PET-OMat-S (machine-learned potential) predicts that a (010)-oriented surface of TiCrH in #38 (8.0 Å slab) has a surface energy σ of 1.87 J/m².

DFT-PBEsol predicts that the (110) surface of chalcopyrite AgGaSe2 in I-42d (6.4 Å film) has a surface energy σ of 0.38 J/m².

MACE-MPA-0 (machine-learned potential) predicts that a (110)-oriented surface of stishovite (SiO$_{2}$) (11.9 Å slab) has a surface energy σ of 0.96 J/m². Measurements on SiO2 (amorphous) find a mean surface energy of 0.259 J/m² (296 K, heat of solution).

DFT-PBE gives a (110)-oriented surface of Nowotny–Juza LiZnN (5.2 Å slab) a surface energy σ of 1.06 J/m².

DFT-PBEsol predicts that the (010) surface of Ga3P2As in Cm (11.7 Å film) has a surface energy σ of 0.77 J/m².

DFT-PBEsol gives the (001) surface of Ba5P4 in Pnma (8.4 Å film) a surface energy σ of 0.43 J/m².

DFT (LDA) gives a (001)-oriented surface of monoclinic GaAlO$_{3}$ (22.0 Å slab) a surface energy σ of 2.40 J/m².

CHGNet 0.3.0 (machine-learned potential) gives a (11-20)-oriented surface of LiScS$_{2}$ in #187 (4.3 Å slab) a surface energy σ of 0.32 J/m².

DFT-PBE gives the (101) surface of α-cristobalite-like CO2 in P41212 (9.9 Å film) (remark: doubtful) a surface energy σ of -0.45 J/m².

DFT-PBEsol predicts that the (100) surface of Y2AlSi2 in Immm (10.2 Å film) (remark: doubtful: it includes the strain energy of another functional's geometry) has a surface energy σ of 1.64 J/m².

PET-MAD-S 1.6 (machine-learned potential) gives a (001)-oriented surface of cubic SiP$_{2}$ (5.7 Å slab) a surface energy σ of 0.50 J/m².

DFT-PBEsol gives the (001) surface of Pb3S2Se in Immm (19.0 Å film) a surface energy σ of 0.50 J/m².